First-principles data

Within r²SCAN, Na₄MgSi₂Se₆ (space group C2) is found to have an average volume per atom of 23 Å³ per atom.
RuBiAs (space group P2₁/c) was studied in r²SCAN, where its average volume per atom equals 21 Å³ per atom.